First-principles data

crystal & symmetry & system & functional & remark & surface energy per unit area [J/m^2] \\
\hline
Bi3ScO6 & R-3 & (10-11) surface & r²SCAN+rVV10 & - & 0.64 \\
YCuS2(0001) surface & P63/mmc, no. 194 & - & r2SCAN & may be polar & 1.61 \\
PdSe2(111) surface & C2/c, no. 15 & - & r2SCAN & - & 0.69 \\
MnNi6As(111) surface & Fm-3m, no. 225 & - & r²SCAN+rVV10 & - & 2.06 \\